{"formula": "BaBe2Ge2O7", "sg": "Pmn21", "xc": "r2SCAN shifted to the HSE06 gap", "static refractive index n(0)": 1.75, "ε∞": 3.05, "589 nm refractive index": 1.76, "optical anisotropy Δn in the long-wavelength limit": 0.030, "birefringence at 589 nm": 0.031, "Abbe number": 59}
{"formula": "KNaCd3O4", "sg": "Cm", "xc": "r2SCAN shifted to the HSE06 gap", "static refractive index n(0)": 2.02, "ε∞": 4.06, "589 nm refractive index": 2.31, "optical anisotropy Δn in the long-wavelength limit": 0.119, "birefringence at 589 nm": 0.155, "threshold energy for direct absorption of 1 per micrometer [eV]": 1.76}
{"formula": "SrLaBi2S6", "sg": "P21/c", "xc": "r2SCAN+rVV10 shifted to the HSE06 gap", "static refractive index n(0)": 2.99, "ε∞": 8.93, "589 nm refractive index": 3.45, "optical anisotropy Δn in the long-wavelength limit": 0.311, "birefringence at 589 nm": 0.591, "threshold energy for direct absorption of 1 per micrometer [eV]": 1.94}
{"formula": "Na2BeGe2O6", "sg": "Fdd2, orthorhombic", "xc": "r2SCAN shifted to the HSE06 gap", "static refractive index n(0)": 1.62, "ε∞": 2.64, "589 nm refractive index": 1.64, "optical anisotropy Δn in the long-wavelength limit": 0.007, "birefringence at 589 nm": 0.006, "Abbe number": 52}
{"formula": "Li2YZrF8", "sg": "I-4, tetragonal", "xc": "r2SCAN shifted to the HSE06 gap", "static refractive index n(0)": 1.52, "ε∞": 2.32, "589 nm refractive index": 1.53, "optical anisotropy Δn in the long-wavelength limit": 0.007, "birefringence at 589 nm": 0.006, "threshold energy for direct absorption of 1 per micrometer [eV]": 2.80}
{"formula": "Tl2MnSnF6", "sg": "R-3, rhombohedral", "xc": "r2SCAN+U shifted to the HSE06 gap", "static refractive index n(0)": 1.88, "ε∞": 3.55, "589 nm refractive index": 1.95, "optical anisotropy Δn in the long-wavelength limit": 0.029, "birefringence at 589 nm": 0.045, "Abbe number": 18}
{"formula": "Zn2GaSbO6", "sg": "R3, rhombohedral", "xc": "r2SCAN shifted to the HSE06 gap", "static refractive index n(0)": 1.97, "ε∞": 3.87, "589 nm refractive index": 2.00, "optical anisotropy Δn in the long-wavelength limit": 0.029, "birefringence at 589 nm": 0.029, "Abbe number": 35}
{"formula": "AgNpH2Cl8", "sg": "P-1", "xc": "r2SCAN+rVV10 shifted to the HSE06 gap", "static refractive index n(0)": 2.02, "ε∞": 4.09, "589 nm refractive index": 1.82, "optical anisotropy Δn in the long-wavelength limit": 0.393, "birefringence at 589 nm": 0.503, "threshold energy for direct absorption of 1 per micrometer [eV]": 1.54}
{"formula": "K3Na2NpO6", "sg": "C2/m", "xc": "r2SCAN shifted to the HSE06 gap", "static refractive index n(0)": 1.83, "ε∞": 3.36, "589 nm refractive index": 1.88, "optical anisotropy Δn in the long-wavelength limit": 0.008, "birefringence at 589 nm": 0.007, "Abbe number": 22}
{"formula": "VBr4 (vanadium tetrabromide)", "sg": "P-42m, tetragonal", "xc": "r2SCAN+U+rVV10 shifted to the HSE06 gap", "static refractive index n(0)": 2.00, "ε∞": 4.02, "589 nm refractive index": 2.10, "threshold energy for direct absorption of 1 per micrometer [eV]": 1.94, "calculated energy difference ΔE (absorption onset minus band gap) [eV]": 0.12, "threshold energy for direct absorption of 10 per micrometer [eV]": 2.81}
{"formula": "normal spinel magnesium orthostannate", "xc": "r2SCAN shifted to the HSE06 gap", "static refractive index n(0)": 1.83, "ε∞": 3.34, "589 nm refractive index": 1.87, "Abbe number": 27, "threshold energy for direct absorption of 1 per micrometer [eV]": 3.78, "calculated energy difference ΔE (absorption onset minus band gap) [eV]": 0.00}
{"formula": "rooseveltite (bismuth arsenate)", "xc": "r2SCAN shifted to the HSE06 gap + spin-orbit coupling", "static refractive index n(0)": 2.13, "ε∞": 4.53, "589 nm refractive index": 2.20, "optical anisotropy Δn in the long-wavelength limit": 0.056, "birefringence at 589 nm": 0.059, "Abbe number": 23, "measured": "refractive index = 2.2 (rooseveltite, at 589 nm)"}
{"formula": "RaLaCrTiO6", "sg": "F-43m, cubic", "xc": "r2SCAN+U shifted to the HSE06 gap", "static refractive index n(0)": 2.28, "ε∞": 5.18, "589 nm refractive index": 2.36, "Abbe number": 21, "threshold energy for direct absorption of 1 per micrometer [eV]": 4.06, "calculated energy difference ΔE (absorption onset minus band gap) [eV]": 0.68}
{"formula": "C13H28N2O13", "sg": "P1, triclinic", "xc": "r2SCAN+rVV10 shifted to the HSE06 gap", "static refractive index n(0)": 1.58, "ε∞": 2.49, "589 nm refractive index": 1.59, "optical anisotropy Δn in the long-wavelength limit": 0.053, "birefringence at 589 nm": 0.055, "Abbe number": 72}
{"formula": "K2SnTeO6", "sg": "R3, rhombohedral", "xc": "r2SCAN shifted to the HSE06 gap", "static refractive index n(0)": 1.74, "ε∞": 3.02, "589 nm refractive index": 1.76, "optical anisotropy Δn in the long-wavelength limit": 0.035, "birefringence at 589 nm": 0.039, "Abbe number": 41}
{"formula": "Zn3Fe2Al4O12", "sg": "C2/m, monoclinic", "xc": "r2SCAN+U shifted to the HSE06 gap", "static refractive index n(0)": 1.89, "ε∞": 3.58, "589 nm refractive index": 1.93, "optical anisotropy Δn in the long-wavelength limit": 0.059, "birefringence at 589 nm": 0.067, "Abbe number": 28}